First-principles data

- La3RhNi2Sn3, (10-10)-cut slab, about 13 Å thick (on the ordered crystal's own axes), with Y for the outermost La: optB88-vdW vacuum work function 3.42 eV
- PtZnIn (F-43m), (110)-oriented surface, 4.3 Å film: TM vacuum work function 4.40 eV